With r2SCAN, we obtain for a sheet of CoSe (two layers, turned 180°, Se over Se) a workfunction of 4.5 eV.

With PBEsol, we obtain for AgTe2Y [P-3m1, No. 164] an E_form of -0.9 eV per atom.

With PET-OMat-S (machine-learned potential), we obtain for Au4Ba3Pd4Pt [C2/m, No. 12] (1 + 1 superlattice) a θD from elastic constants of 195.9 K.

With PBEsol, we obtain for Co2Mo2TaTi2W [Pmm2, No. 25] (2 + 2 superlattice) a density ρ of 11.04 g/cm³, an average nearest-neighbor distance of 2.640 Å, an a-axis lattice constant of 3.155 Å, a unit-cell parameter b of 4.263 Å, a c lattice constant of 17.24 Å and an avg. distance from W to its 14 NNs of 2.826 Å.

Calculations on NbPd [P4/nmm, No. 129] with revTPSS yield a computed VBM–CBM gap of 0.0 eV.

Calculations on CNi [Cmcm, No. 63] with SCAN yield an average volume per atom of 8 Å^3/atom.

Calculations on NbSSe [P3m1, No. 156] (1 + 1 superlattice) with GFN1-xTB (tight binding) yield a N(E) within ~0.4 eV of EF of 0.985 states/eV per atom.

Calculations on ReAuGa2 [Pmma] with PET-OMat-S (machine-learned potential) yield an average volume per atom of 17 Å^3/atom.

Calculations on Cu5Pt5InPb [Pmm2] (2 + 2 superlattice) with r2SCAN yield an average volume per atom of 15 Å^3/atom.

With PET-OMat-S (machine-learned potential), we obtain for GeIr2Sn [P-6m2, No. 187] (1 + 1 superlattice) a θD from elastic constants of 260.9 K.

With MACE-MPA-0 (machine-learned potential), we obtain for Ag2HfTi [P2_1/m, No. 11] (2 + 2 superlattice) (remark: doubtful: it relaxed to a cell whose proportions differ from the given one's by over 8%) a K0 of 105 GPa.

Calculations on SnZr [Cmcm, No. 63] with LDA yield a computed VBM–CBM gap of 0.0 eV.